Cd6SSeTe4 [P3m1] was studied in PET-MAD-S 1.6 (machine-learned potential), where its formation energy equals -0.62 eV/atom.